{"compound": "ZrSi2", "space_group": "Cmcm", "system": "O_i diffusion, at the energy maximum along the (010) in-plane migration path, 2 Si and 1 Zr around O", "method": "r²SCAN", "vibrational energy ħω of O in the fixed host (lower of two modes across the path) [meV]": 36, "vibrational energy ħω of O in the fixed host (higher of two modes across the path) [meV]": 95}